DFT results

| Crystal | Symmetry | Case | Functional | Remark | Result |
|---|---|---|---|---|---|
| baddeleyite-type hafnium oxide | - | pair made of Ba substituting for Hf and an O vacancy, 3-coordinate O site, mean O–Hf bond length 2.08 Å, spin-only moments 0 μB (charge -2) and 1 μB (charge -3) | r²SCAN | a lower electronic state was found; one charge would lose its carrier to a band; the host also self-traps holes; such energies were too low in their lab check | photon energy of vertical emission on hole capture at charge -3, if radiative 3.98 eV |
| ordered Hf0.5Zr0.5O2 | Pc, monoclinic | pair made of an O vacancy and an O vacancy, on the O site with 2 Hf + 2 Zr neighbours at a mean 2.19 Å and the O site with 2 Hf + 2 Zr neighbours at a mean 2.19 Å, net spin 1 μB at charge +1 and 0 μB at charge 0, metastable configuration at charge +1 | HSE06 | such energies were too low in their lab check | vertical emission energy for radiative electron capture at charge state +1 0.94 eV; vertical optical transition energy for electron ionization at q = 0 2.50 eV |
| carbon (C) | Fd-3m, cubic | pair made of Mg at a substitutional site and H in an interstitial position, net magnetization 2 μB (q = +1), 1 μB (q = 0) | HSE06 | such energies were too low in their lab check | vertical emission energy for radiative electron capture at charge state +1 3.95 eV; vertical optical transition energy for electron ionization at q = 0 4.30 eV; photon energy of vertical emission on hole capture at charge 0, if radiative 0.99 eV; vertical excitation energy from the VBM to the defect level, initial charge state +1 1.35 eV |
| zirconium silicate (ZrSiO4) | I4_1/amd, tetragonal | N substituting for O, spin state with total moment 1 μB for defect charge +2 and 0 μB for defect charge +1, metastable form of the defect at charge +1 | r²SCAN | one charge is never the lowest (negative U); the same atoms are lower as another defect; such energies were too low in their lab check | vertical emission energy for radiative electron capture at charge state +2 3.36 eV; vertical excitation energy from the VBM to the defect level, initial charge state +2 1.87 eV |
| zincblende gallium arsenide | - | pair made of an As antisite on the Ga site and H in an interstitial position, spin state with total moment 0 μB for defect charge +1 and 1 μB for defect charge 0, metastable form of the defect at charge +1 | HSE06 | one charge is never the lowest (negative U); such energies were too low in their lab check | vertical emission energy for radiative electron capture at charge state +1 0.57 eV; vertical optical transition energy for electron ionization at q = 0 0.82 eV; photon energy of vertical emission on hole capture at charge 0, if radiative 0.53 eV; vertical excitation energy from the VBM to the defect level, initial charge state +1 0.78 eV |
| diamond cubic Si | Fd-3m | Al on Si's site next to interstitial Cr, net spin 4 μB at charge +1 and 5 μB at charge 0 | HSE06 | such energies were too low in their lab check | vertical emission energy for radiative electron capture at charge state +1 0.79 eV; vertical optical transition energy for electron ionization at q = 0 0.93 eV; photon energy of vertical emission on hole capture at charge 0, if radiative 0.22 eV; vertical excitation energy from the VBM to the defect level, initial charge state +1 0.35 eV |
| rhombohedral lanthanum aluminate | - | Bi substituting for Al, net magnetization 1 μB (q = +1), 0 μB (q = 0) | r²SCAN | one charge is never the lowest (negative U); such energies were too low in their lab check | vertical emission energy for radiative electron capture at charge state +1 1.11 eV; vertical optical transition energy for electron ionization at q = 0 3.36 eV; photon energy of vertical emission on hole capture at charge 0, if radiative 1.03 eV; vertical excitation energy from the VBM to the defect level, initial charge state +1 3.28 eV |
| wurtzite gallium nitride | P6_3mc, hexagonal | pair made of Al substituting for Ga and a N vacancy, net magnetization 0 μB (q = +3), 1 μB (q = +2) | HSE06 | one charge is never the lowest (negative U); the pair isn't bound at some charges; such energies were too low in their lab check | vertical emission energy for radiative electron capture at charge state +3 1.55 eV; vertical excitation energy from the VBM to the defect level, initial charge state +3 1.66 eV |
| m-zirconia | - | Pb substituting for Zr, net magnetization 1 μB (q = -1), 0 μB (q = -2) | HISS | one charge is never the lowest (negative U); the host also self-traps holes; such values missed their lab check | photon energy of vertical emission on hole capture at charge -2, if radiative 2.35 eV; vertical excitation energy from the VBM to the defect level, initial charge state -1 4.61 eV |
| β-gallium oxide | C2/m, monoclinic | Rh substituting for Ga, 6-coordinate Ga site, mean Ga–O bond length 2.00 Å, spin-only moments 1 μB (charge +1) and 0 μB (charge 0) | r²SCAN | the host also self-traps holes; such energies were too low in their lab check | photon energy of vertical emission on hole capture at charge 0, if radiative 0.32 eV; vertical excitation energy from the VBM to the defect level, initial charge state +1 1.67 eV |
| alpha-Al2O3 | R-3c | As on Al's site, net spin 1 μB at charge -1 and 0 μB at charge -2 | HSE06 | such energies were too low in their lab check | vertical emission energy for radiative electron capture at charge state -1 0.22 eV; vertical optical transition energy for electron ionization at q = -2 3.44 eV; photon energy of vertical emission on hole capture at charge -2, if radiative 4.68 eV; vertical excitation energy from the VBM to the defect level, initial charge state -1 7.89 eV |
| wurtzite aluminum nitride | P6_3mc, hexagonal | pair made of Ca substituting for Al and an Al vacancy, net magnetization 2 μB (q = +2), 1 μB (q = +1) | DD-r2SCAN | the same atoms are lower as another defect; such values missed their lab check | vertical emission energy for radiative electron capture at charge state +2 4.55 eV; vertical optical transition energy for electron ionization at q = +1 6.22 eV; photon energy of vertical emission on hole capture at charge +1, if radiative 0.42 eV; vertical excitation energy from the VBM to the defect level, initial charge state +2 2.10 eV |